Computed values

When AuSn (Fddd, orthorhombic) is calculated with DFT (r2SCAN), the mean Bader basin volume (Au) is 24.4 Å³ and the mean Bader basin volume (Sn) is 20.5 Å³.
We ran DFT (r2SCAN) on RhPd4Pt5 (P4/mmm, tetragonal) and found that its mean Bader basin volume (Rh) is 13.4 Å³, its mean Bader basin volume (Pd) is 13.9 Å³ and its mean Bader basin volume (Pt) is 16.2 Å³.
When SrCoTaO5 (C2/c, monoclinic) is calculated with r2SCAN+U, the mean Bader basin volume (Sr) is 16.9 Å³, the mean Bader basin volume (Co) is 9.9 Å³, the mean Bader basin volume (Ta) is 8.9 Å³ and the mean Bader basin volume (O) is 14.6 Å³.
When Nb3SI7 (P21/c, monoclinic) is calculated with r2SCAN+rVV10, the mean Bader basin volume (Nb) is 14.7 Å³, the mean Bader basin volume (S) is 26.8 Å³ and the mean Bader basin volume (I) is 43.8 Å³.
We ran r2SCAN+rVV10 on Co2PdSn4Se12 (C2/m) and found that its mean Bader basin volume (Co) is 12.0 Å³, its mean Bader basin volume (Pd) is 19.7 Å³, its mean Bader basin volume (Sn) is 17.3 Å³ and its mean Bader basin volume (Se) is 29.4 Å³.
We ran DFT (r2SCAN) on Mg4PdPt15 (P4/mmm, tetragonal) and found that its mean Bader basin volume (Mg) is 4.9 Å³, its mean Bader basin volume (Pd) is 13.6 Å³ and its mean Bader basin volume (Pt) is 18.0 Å³.
When Sr4Sn3O10 (I4/mmm, tetragonal) is calculated with DFT (r2SCAN), the mean Bader basin volume (Sr) is 16.9 Å³, the mean Bader basin volume (Sn) is 9.2 Å³ and the mean Bader basin volume (O) is 14.2 Å³.
We ran r2SCAN+rVV10 on Nb7Se12 (C2/m, monoclinic) and found that its mean Bader basin volume (Nb) is 14.3 Å³ and its mean Bader basin volume (Se) is 25.6 Å³.
We ran DFT (r2SCAN) on NaAu(IO3)4 (P1, triclinic) and found that its mean Bader basin volume (Na) is 9.6 Å³, its mean Bader basin volume (Au) is 18.6 Å³, its mean Bader basin volume (I) is 16.3 Å³ and its mean Bader basin volume (O) is 15.7 Å³.
We ran DFT (r2SCAN) on La2CuZnSi2 (P-6m2, hexagonal) and found that its mean Bader basin volume (La) is 22.9 Å³, its mean Bader basin volume (Cu) is 18.1 Å³, its mean Bader basin volume (Zn) is 19.0 Å³ and its mean Bader basin volume (Si) is 24.8 Å³.
When cryolite-type Na3ScF6 is calculated with DFT (r2SCAN), the mean Bader basin volume (Na) is 8.2 Å³, the mean Bader basin volume (Sc) is 8.0 Å³ and the mean Bader basin volume (F) is 16.0 Å³.
We ran DFT (r2SCAN) on AgSiTeO6 (C2/c) and found that its mean Bader basin volume (Ag) is 15.3 Å³, its mean Bader basin volume (Si) is 2.6 Å³, its mean Bader basin volume (Te) is 8.6 Å³ and its mean Bader basin volume (O) is 12.6 Å³.
We ran DFT (r2SCAN) on RhAuSb4 (P21/c, monoclinic) and found that its mean Bader basin volume (Rh) is 19.6 Å³, its mean Bader basin volume (Au) is 23.8 Å³ and its mean Bader basin volume (Sb) is 24.3 Å³.
When CsLiHg2Cl6 (R-3, rhombohedral) is calculated with r2SCAN+rVV10, the mean Bader basin volume (Cs) is 38.1 Å³, the mean Bader basin volume (Li) is 3.7 Å³, the mean Bader basin volume (Hg) is 19.4 Å³ and the mean Bader basin volume (Cl) is 30.7 Å³.
We ran r2SCAN+rVV10 on AuBr (P42/ncm, tetragonal) and found that its mean Bader basin volume (Au) is 23.1 Å³ and its mean Bader basin volume (Br) is 31.3 Å³.
When KNaZnO2 (C2/c, monoclinic) is calculated with DFT (r2SCAN), the mean Bader basin volume (K) is 19.7 Å³, the mean Bader basin volume (Na) is 8.2 Å³, the mean Bader basin volume (Zn) is 11.6 Å³ and the mean Bader basin volume (O) is 17.6 Å³.